DFT results

* amorphous InGaZnO4 of low density (5.53 g/cm³), O atom (bonded to 2 In, 1 Ga and 1 Zn at 1.86 to 2.40 Å), defect-free, quenched sample 4: HSE06 on r2SCAN geometries (remark: such values missed their lab check; a learned potential made the glass; the sign means little, as η is near 1) C_Q (e²qQ/h) of ¹⁷O 1.92 MHz